Simulation summary

We ran r2SCAN on Cl bound to the Ni vacancy in dinickel silicide in #62 (the lowest of the inequivalent Ni sites, Cl next to 8 Ni, one Si atom moved from its own site to a site of Ni) and found that its smallest ħω of the three localized Cl modes in a rigid host lattice is 18 meV, its Cl LVM energy (middle of 3 modes, fixed host) is 25 meV and its vibrational quantum hν of Cl in a rigid host (stiffest of three modes) is 37 meV.
When the Cl_{i} defect in trimolybdenum silicide in #223 (most stable site, Cl next to 1 Si and 3 Mo) is calculated with r2SCAN, the smallest ħω of the three localized Cl modes in a rigid host lattice is 46 meV, the Cl LVM energy (middle of 3 modes, fixed host) is 46 meV and the vibrational quantum hν of Cl in a rigid host (stiffest of three modes) is 51 meV.
When interstitial Cl diffusion in hafnium metal in #194 (at the highest saddle for diffusion within the (001) plane, Cl next to 6 Hf, host Hf displaced off the lattice sites) is calculated with r2SCAN, the lower vibrational energy ħω of Cl perpendicular to the migration path (host atoms fixed) is 24 meV and the higher Cl vibrational frequency ħω normal to the jump path in a rigid host lattice is 55 meV.